With HSE06, we obtain for SiSn (No. 164) (remark: doubtful) a calculated minimum direct band gap of 0.898 eV.
With GGA-PBEsol, we obtain for Mn5Pt (P-62m) a cell volume per atom of 11.1 Å³/atom.
With GGA-PBEsol, we obtain for Ru4NiAl5 (C2/m) (+3% uniaxial strain along [010], other dimensions held) a calculated bandgap of 0.00 eV.
With HSE06, we obtain for BaC2 (No. 15) a calculated minimum direct band gap of 3.384 eV.